Ti2GaC(0001)/WS2(0001) | r²SCAN+rVV10 with HSE06 band edges (remark: this method failed a lab check: a barrier's change between two metals on one substrate) | n-type SBH 0.495 eV | p-type SBH 1.01 eV
LaSb(100)/Y2SiO5(10-1) | r²SCAN+rVV10 with HSE06 band edges (remark: this method failed a lab check: a barrier's change between two metals on one substrate) | n-type SBH 1.76 eV | p-type SBH 4.80 eV
monoclinic MoO2(010)/LaSF(001) | r²SCAN+rVV10 with HSE06 band edges (remark: this method failed a lab check: a barrier's change between two metals on one substrate) | n-type SBH 0.222 eV | p-type SBH 2.13 eV
P-6m2 WC(10-10) on P21/c SrBiO3(010) | r²SCAN+rVV10 with HSE06 band edges (remark: this method failed a lab check: a barrier's change between two metals on one substrate) | n-type SBH 0.164 eV | p-type SBH 0.926 eV
Zr(0001)/Zn2SiO4(21-31) | r²SCAN+rVV10 with HSE06 band edges (remark: this method failed a lab check: a barrier's change between two metals on one substrate) | n-type SBH 0.579 eV | p-type SBH 4.27 eV
Fm-3m Ag(110) on P-4m2 AlInP2(100) [zincblende (110)] | r²SCAN+rVV10 with HSE06 band edges (remark: this method failed a lab check: a barrier's change between two metals on one substrate) | n-type SBH 1.26 eV | p-type SBH 0.927 eV
Ti3Al(0001)/InGaAs2(100) [zincblende (110)] | r²SCAN+rVV10 with HSE06 band edges (remark: this method failed a lab check: a barrier's change between two metals on one substrate) | n-type SBH -0.195 eV | p-type SBH 0.754 eV
TaSi2(10-10)/Ca3SnO(110), lattice match 2 | r²SCAN+rVV10 with HSE06 band edges (remark: this method failed a lab check: a barrier's change between two metals on one substrate) | n-type SBH 0.521 eV | p-type SBH -0.280 eV